Calculated properties

Formula; Case; Method; Remark; Result
polar orthorhombic (Pca21) Hf0.25Zr0.75O2 with uncompensated vacancies on 4.69% of the O sites; stress-free, one quasi-random Zr24Hf8O61 cell, uniform polarization reversal with the polar and spacer layers swapping roles; DFT-PBEsol; "not checked against measurements; an electronic state is unsure"; total energy change on polarization reversal with the dopant configuration frozen 21.2 meV per formula unit
HfO₂ in its polar orthorhombic Pca2₁ form with Ce replacing 12.5% of the cations, the dopants placed on neighbouring sites; zero stress, Hf₂₈Ce₄O₆₄ supercell, homogeneous switching with the polar and spacer layers exchanging roles; r2SCAN+rVV10; not checked against measurements; "total energy change on polarization reversal with the dopant configuration frozen 10.6 meV per formula unit; ferroelectric polarization Ps along c, half of the total reversal 2P_s 48.1 μC/cm²"
ZrO₂ in the polar orthorhombic Pca2_1 structure with Gd replacing 3.12% and Ga replacing 3.12% of the cations, charge-balanced by vacancies on 1.56% of the O sites; zero stress, one Zr₃₀GdGaO₆₃ SQS supercell, coherent switching path through the t-phase; DFT-PBEsol; not checked against measurements; "total energy change on polarization reversal with the dopant configuration frozen 17.9 meV per formula unit; ferroelectric polarization Ps along c, half of the total reversal 2P_s 43.3 μC/cm²"
Er-substituted polar orthorhombic HfO₂ with Er on 6.25% of cation sites and 1.56% of the O sites vacant to compensate it; stress-free, one SQS (Hf₃₀Er₂O₆₃), homogeneous switching, polar layers become spacers and spacers become polar; DFT (LDA); not checked against measurements; "total energy change on polarization reversal with the dopant configuration frozen 16.9 meV per formula unit; ferroelectric polarization Ps along c, half of the total reversal 2P_s 51.7 μC/cm²"
polar orthorhombic (Pca21) ZrO2 with Y on 3.12% of the cation sites and Ta on 3.12% of the cation sites; stress-free, one quasi-random Zr30YTaO64 cell, uniform polarization reversal with the polar and spacer layers swapping roles; r2SCAN+rVV10; not checked against measurements; "total energy change on polarization reversal with the dopant configuration frozen 0.0 meV per formula unit; ferroelectric polarization Ps along c, half of the total reversal 2P_s 53.3 μC/cm²"
polar Pca2₁ ZrO₂ with cation-site fractions of 6.25% Y and 6.25% Ta; (001) layer under equibiaxial strain of +2%, one Zr₂₈Y₂Ta₂O₆₄ special quasi-random cell, domain-wall-free polarization reversal through the tetragonal phase; DFT-r2SCAN; "not checked against measurements; the tetragonal structure is no minimum here, so the path may pass by others"; "total energy change on polarization reversal with the dopant configuration frozen -4.2 meV per formula unit; ferroelectric polarization Ps along c, half of the total reversal 2P_s 40.4 μC/cm²"
polar orthorhombic (Pca21) ZrO₂ with Ti on 3.12% of the cation sites; stress-free, one SQS (Zr₃₁TiO₆₄), homogeneous switching, polar layers become spacers and spacers become polar; DFT-PBEsol; not checked against measurements; "total energy change on polarization reversal with the dopant configuration frozen 0.0 meV per formula unit; ferroelectric polarization Ps along c, half of the total reversal 2P_s 54.1 μC/cm²"
cation–anion codoped Pca2₁ HfO₂ (Ta on 3.12% of cation sites, N on 1.56% of anion sites); stress-free, one SQS (Hf₃₁TaO₆₃N), homogeneous switching, polar layers become spacers and spacers become polar; DFT-r2SCAN; not checked against measurements; "total energy change on polarization reversal with the dopant configuration frozen 4.5 meV per formula unit; ferroelectric polarization Ps along c, half of the total reversal 2P_s 52.4 μC/cm²"
polar orthorhombic (Pca21) HfO₂ with Ce on 18.8% of the cation sites; stress-free, one SQS (Hf₂₆Ce₆O₆₄), homogeneous switching, polar layers become spacers and spacers become polar; DFT-r2SCAN; not checked against measurements; "total energy change on polarization reversal with the dopant configuration frozen 1.2 meV per formula unit; ferroelectric polarization Ps along c, half of the total reversal 2P_s 44.0 μC/cm²"
Sc-substituted polar orthorhombic Hf₀.₅Zr₀.₅O₂ with Sc on 6.25% of cation sites and 1.56% of the O sites vacant to compensate it; (001) layer under equibiaxial strain of +3%, one Hf₁₅Zr₁₅Sc₂O₆₃ special quasi-random cell, domain-wall-free polarization reversal through the tetragonal phase; DFT-r2SCAN; "not checked against measurements; the tetragonal structure is no minimum here, so the path may pass by others"; "total energy change on polarization reversal with the dopant configuration frozen 7.5 meV per formula unit; ferroelectric polarization Ps along c, half of the total reversal 2P_s 35.2 μC/cm²"
polar orthorhombic (Pca21) HfO2 with Ce on 6.25% of the cation sites; (111) film at +1% biaxial strain, one quasi-random Hf30Ce2O64 cell, uniform polarization reversal with the polar and spacer layers swapping roles; r2SCAN+rVV10; not checked against measurements; "total energy change on polarization reversal with the dopant configuration frozen 0.0 meV per formula unit; ferroelectric polarization Ps along c, half of the total reversal 2P_s 49.4 μC/cm²; spontaneous polarisation normal to the film surface, Ps,⊥ 28.5 μC/cm²"
polar orthorhombic (Pca21) ZrO2 with Ni on 3.12% of the cation sites and compensating vacancies on 1.56% of the O sites; stress-free, one quasi-random Zr31NiO63 cell, uniform polarization reversal through the tetragonal structure; DFT (LDA); not checked against measurements; "total energy change on polarization reversal with the dopant configuration frozen 15.1 meV per formula unit; ferroelectric polarization Ps along c, half of the total reversal 2P_s 50.8 μC/cm²"